AgFeH4 [Cmmm] by rev-vdW-DF2 -> net magnetization 0.3 μB per atom
Co3Ni2Si10 [R-3m], -0.8% biaxial strain in the (11-20) plane by DFT (PBE) -> lattice parameter c 46.34 Å, crystal density 4.956 g/cc, avg. NN distance rNN 2.288 Å, min. Co–1NN distance 2.251 Å, distance from cobalt to the furthest atom in its first coordination sphere 2.338 Å, ε⊥ (normal to the (11-20) plane) 0.625 %
BeZnS2 [P3m1] by GLLB-SC -> calculated bandgap energy 4.9 eV
TiSnTe4, two-dimensional (2D) nanosheet by r2SCAN meta-GGA -> E_vac − EF 5.4 eV